At the r²SCAN+rVV10 level, UAsSe₄ [P2/m] shows a magnitude of the spin contribution to the uranium magnetic moment in the presence of SOC of 1.23 Bohr magnetons.
At the r²SCAN level, Mn₂Pd₃Al [P2/m] shows an elastic constant C44 of 71.6 GPa, an elastic constant C55 of 21.9 GPa, an elastic constant C66 of 78.8 GPa, an elastic constant C15 of -13.4 GPa, an elastic constant C25 of 18.2 GPa and an elastic constant C35 of 16.3 GPa.
At the r²SCAN+rVV10 level, Ca₂BrClF₂ [P4mm] shows a Br 4p PDOS per atom integrated over occupied states of 5.7, an occupied Br 4p band centre relative to the VBM of -0.85 eV, a Cl 3p PDOS per atom integrated over occupied states of 5.8, an occupied Cl 3p band centre relative to the VBM of -1.29 eV, a F 2p PDOS per atom integrated over occupied states of 5.8 and an occupied F 2p band centre relative to the VBM of -3.52 eV.
At the r²SCAN level, CoIr₃ [Pm3̄m] shows a density of states at the Fermi energy including spin-orbit interaction of 0.93 per eV per atom and an E_coh (SOC) of 5.92 eV/atom.